DFT results

According to DFT (r2SCAN), Ba2MgGa (Cmcm) has a field gradient's asymmetry (Ba) of 0.22, a field gradient Vzz (Mg) of -1.75 ×10²¹ V/m² and a field gradient's asymmetry (Mg) of 0.61.
At the r2SCAN+rVV10 with HSE06 band edges level, MoSe2 on GeBi2Te4 shows an electron barrier from the lower sheet into the upper of 0.965 eV.
According to r2SCAN+rVV10 with HSE06 band edges, the orthorhombic PtSi(100)/SiC(111)B [F-43m] interface (remark: this method failed a lab check: a barrier's change between two metals on one substrate) has an electron barrier of 0.95 eV and a hole barrier of 1.27 eV.
At the DFT (r2SCAN) level, MoRuRhIr (Pmmm) shows a field gradient's asymmetry (Mo) of 0.72.
According to r2SCAN + SOC, Ta2Ni3Ge (#194) has a magnetic anisotropy constant of -0.50 MJ/m³ and a magnetic anisotropy energy of -0.050 meV per magnetic atom.
According to r2SCAN+rVV10, LaPdSb2 (#129) has a lowest plasmon of 13.62 eV.
According to DFT (r2SCAN), CaNiN (P42/mmc) has a quadrupole coupling size (Ni) of 10.2 MHz, a highest NQR line (Ni) of 5.10 MHz, a field gradient Vzz (N) of -1.58 ×10²¹ V/m², a field gradient's asymmetry (N) of 0.58, a quadrupole coupling size (N) of 0.781 MHz and a highest NQR line (N) of 0.699 MHz.
At the hybrid DFT (HSE06) level, Vac(N) in antiperovskite Ca3BiN (#221) (remark: further charges may be stable) shows a transition level above valence band (+2/+1) of 0.37 eV, a transition level below conduction band (+2/+1) of 0.68 eV, a transition level above valence band (+1/0) of 1.05 eV and a transition level below conduction band (+1/0) of 0.00 eV.
According to DFT (r2SCAN), ThMn4Al8 (I4/mmm) (remark: With all its spins parallel, the crystal lies 8.0 meV per spin above this order in r2SCAN, which is far more than in the model. So its spins don't follow the model, and none of these values can be relied on) has a Curie Weiss temperature of 1480 K.
According to DFT (r2SCAN), PtZnGa2 (Cmcm) has a field gradient Vzz (Pt) of 17.7 ×10²¹ V/m² and a field gradient's asymmetry (Pt) of 0.76.
According to DFT (r2SCAN), La3Ge2 (#127) has a net moment of 0.16 μB per atom.
According to r2SCAN+rVV10 with HSE06 band edges, Mo on V's site in V2O3(SeO3)2 (P21/c) (site 4e at 0.04 0.17 0.43, in the growth that favours it most) (remark: further charges may be stable) has a formation energy with Fermi level at valence band top (charge +1) of -2.11 eV and a formation energy with Fermi level at valence band top (charge 0) of 0.39 eV.
At the DFT (r2SCAN) level, La2IrAu (#166) shows a quadrupole coupling size (Ir) of 78.6 MHz, a highest NQR line (Ir) of 39.3 MHz, a field gradient Vzz (Au) of 0.95 ×10²¹ V/m², a field gradient's asymmetry (Au) of 0.00, a quadrupole coupling size (Au) of 12.5 MHz and a highest NQR line (Au) of 6.27 MHz.
According to r2SCAN+rVV10 with HSE06 band edges, N(O) in o'-P2O5 (#62) (4c site at fractional coordinates (0.23, 0.25, 0.01), growth optimized for forming this defect) (remark: further charges may be stable) has a formation energy with Fermi level in mid gap of 1.16 eV.
According to r2SCAN + SOC, CB electrons in MoNiP8 (#163) (remark: The undoped crystal's own electrons and holes change the coefficient by 10 μV/K or more up to 10²⁰ per cm³ at 300 K, up to 10²¹ at 600 K and up to 10²¹ at 900 K, and the second set's often at heavier doping and lower temperature too. Those values, of which some even have their sign reversed, hang on the overlap, and on giving electrons and holes the same relaxation time. r2SCAN can close a real gap) has a Seebeck coefficient at 900 K (doping 1e+18 per cm³) of 13 μV/K, a Seebeck coefficient at 900 K (doping 1e+19 per cm³) of 12 μV/K, a Seebeck coefficient at 900 K (doping 1e+20 per cm³) of 7 μV/K and a Seebeck coefficient at 900 K (doping 1e+21 per cm³) of -34 μV/K.
At the hybrid DFT (HSE06) level, FeV2O4 (Fd-3m) shows a net moment of 0.00 μB per atom. Experiment gives FeV2O4 (Fd-3m) a saturation moment per atom of 0.279 μB (spinel).